First-principles data

ordered W₀.₇₅Mo₀.₂₅N (Pmn2₁), neutral interstitial boron atom, periodic cell with 32 atoms by r2SCAN meta-GGA → DOS near EF (about ±0.4 eV) 0.397 states/eV per atom
Ti₆CSb₂ (P6̄2m) by optPBE-vdW → DOS near EF (about ±0.4 eV) 0.912 states/eV per atom
NiAs-type TiS, boron atom occupying a sulfur lattice site, 1 out of 18 by r2SCAN meta-GGA → DOS near EF (about ±0.4 eV) 0.652 states/eV per atom
Ta3Cu2 (I4/mmm), W substituting for Ta (14-fold site), 16.7% W by r2SCAN+D3(BJ)+SOC → DOS near EF (about ±0.4 eV) 0.495 states/eV per atom
Ca3Cu4 (R-3) by WC → DOS near EF (about ±0.4 eV) 0.469 states/eV per atom
Y5AgZn2 (Fmmm), neutral Zn-on-Ag antisite, 32-atom cell by r2SCAN+SOC → DOS near EF (about ±0.4 eV) 1.030 states/eV per atom
Pt2Al3 (P-3m1), Hf substituting for Al (6-fold site), 1 in 18 by r2SCAN+SOC → DOS near EF (about ±0.4 eV) 0.208 states/eV per atom
gadolinium bismuth oxide (Gd₂BiO₂) (I4/mmm) by optB88-vdW+U → DOS near EF (about ±0.4 eV) 0.129 states/eV per atom, spin polarization near EF -0.86 %, maximum site-projected spin moment 6.844 Bohr magnetons
molybdenum phosphide (MoP₂) (Cmc2₁), nitrogen atom occupying a phosphorus lattice site (5-fold site), 1 out of 24 by r2SCAN meta-GGA → DOS near EF (about ±0.4 eV) 0.179 states/eV per atom
Ca-Zn-In compound Ca₃Zn₈In₃ (C2/m), silicon atom occupying an indium lattice site (8-fold site), 1 out of 6 by HSE06 hybrid DFT → DOS near EF (about ±0.4 eV) 0.324 states/eV per atom
BaAg3In4 (P4/mmm) by HSE06 hybrid DFT → DOS near EF (about ±0.4 eV) 0.392 states/eV per atom
fluorite-type PtAl2 (Fm-3m) by r2SCAN+SOC → DOS near EF (about ±0.4 eV) 0.378 states/eV per atom
titanium niobium aluminum carbide (TiNb₅Al₂C₄) (P3̄m1), neutral antisite titanium on the aluminum sublattice, periodic cell with 48 atoms by r2SCAN meta-GGA → DOS near EF (about ±0.4 eV) 0.330 states/eV per atom
Y2HfC3 (C2/m) by r2SCAN meta-GGA → DOS near EF (about ±0.4 eV) 0.593 states/eV per atom
NiPt (Pmc21), Cu substituting for Ni (next to 6 Ni and 6 Pt), 1 in 12 by r2SCAN meta-GGA → DOS near EF (about ±0.4 eV) 0.980 states/eV per atom, spin polarization near EF -50.05 %, net μ_spin per cell 13.94 Bohr magnetons, maximum site-projected spin moment 1.043 Bohr magnetons
SrAu3Si2 (P-1), Ga substituting for Si (6-fold site), 1 in 8 by DFT (PBEsol) → DOS near EF (about ±0.4 eV) 0.370 states/eV per atom
Ca-Ir-Sn compound CaIrSn₃ (I4mm), neutral tin self-interstitial, periodic cell with 25 atoms by HSEsol → DOS near EF (about ±0.4 eV) 0.298 states/eV per atom
Co-Zn-Ga compound Co₄ZnGa₃ (P4/mmm), neutral cobalt monovacancy (next to 4 Ga and 4 Zn), periodic cell with 32 atoms by DFT (PBEsol) → DOS near EF (about ±0.4 eV) 0.552 states/eV per atom
Pd-Ni-Pt compound Pd₄NiPt (P1) by r2SCAN meta-GGA → DOS near EF (about ±0.4 eV) 1.072 states/eV per atom, spin polarization near EF -34.53 %, maximum site-projected spin moment 1.255 Bohr magnetons
β-PdCu, silicon atom occupying a copper lattice site, 6.25% Si-doped by r2SCAN+SOC → DOS near EF (about ±0.4 eV) 0.511 states/eV per atom
Co-Ga-Al compound Co₆GaAl₅ (Cmmm) by HSEsol (remark: doubtful: the average over energy may be far from the value at the Fermi level itself, and can even change the other way) → DOS near EF (about ±0.4 eV) 0.271 states/eV per atom
scandium niobium iron germanide (ScNbFeGe₂) (C2/m) by v2-sregTM (remark: doubtful: the average over energy may be far from the value at the Fermi level itself, and can even change the other way) → DOS near EF (about ±0.4 eV) 0.712 states/eV per atom
vanadium gallium carbide (V₃GaC₂) (P6₃/mmc), germanium atom occupying a gallium lattice site, 1 out of 8 by r2SCAN+SOC → DOS near EF (about ±0.4 eV) 0.536 states/eV per atom
Pd2Ag7 (P-31m) by DFT (PBEsol) (remark: doubtful) → DOS near EF (about ±0.4 eV) 0.359 states/eV per atom
scandium gallium nitride (Sc₄GaN₃) (P6₃/mmc), tungsten atom occupying a scandium lattice site (3-fold site), 12.5% W-doped by HSE06 hybrid DFT → DOS near EF (about ±0.4 eV) 0.228 states/eV per atom
Au-Ag-Ga compound Au₈Ag₃Ga₂ (Cmmm), neutral silver monovacancy (10-fold site), periodic cell with 26 atoms by DFT (PBEsol) → DOS near EF (about ±0.4 eV) 0.293 states/eV per atom
Ta₅Nb₃C₂N₂ (P3m1), hafnium atom occupying a niobium lattice site (site 1 of 3), 1 out of 12 by r2SCAN meta-GGA → DOS near EF (about ±0.4 eV) 0.358 states/eV per atom
Mg-Pd-Au compound Mg₂Pd₉Au (P4/mmm) by DFT (PBEsol) → DOS near EF (about ±0.4 eV) 0.852 states/eV per atom
manganese oxide (MnO) (P4₂/mmc) by HSE06 hybrid DFT → DOS near EF (about ±0.4 eV) 0.120 states/eV per atom, spin polarization near EF 51.75 %, maximum site-projected spin moment 4.292 Bohr magnetons [measured: MnO (Fm-3m): ordered moment = 4.79 μB (for Mn)]
titanium ruthenium silicide (TiRu₂Si) (Fm3̄m) by WC → DOS near EF (about ±0.4 eV) 0.068 states/eV per atom
strontium palladium silicide (SrPd₃Si) (P4/nmm), neutral strontium monovacancy, periodic cell with 40 atoms by HSE06 hybrid DFT → DOS near EF (about ±0.4 eV) 0.327 states/eV per atom
Ca-Mg-Ag compound Ca₃Mg₇Ag₄ (C2/m), aluminum atom occupying a magnesium lattice site (site 2 of 4), 1 out of 21 by r2SCAN+SOC → DOS near EF (about ±0.4 eV) 0.492 states/eV per atom